Computed values

epsilon-InSe (space group P-6m2), -1% biaxial strain in the (0001) plane
functional: CHGNet 0.3.0+D3(BJ) (machine-learned potential)
volume: 28.8 Å³ per atom